{"compound": "tetragonal RbCsH2Br4", "space_group": "I422", "method": "PET-OMat-S (machine-learned potential)", "volume [Å³/atom]": 35}
{"compound": "monoclinic AgKO2", "space_group": "C2/c", "system": "under biaxial strain of +0.5% in the (001) plane", "method": "r²SCAN+D4", "strain energy [meV/atom]": 0.160, "mean biaxial stress (tension positive) [GPa]": 0.269}
{"compound": "cubic B4As3P", "space_group": "P-43m", "method": "PBEsol", "remark": "doubtful", "static dielectric constant ε0": 10}
{"compound": "rhombohedral TiSn2SiO6", "space_group": "R3", "method": "SCAN+rVV10", "directionally averaged hole effective mass (harmonic mean) [m_e]": 0.434}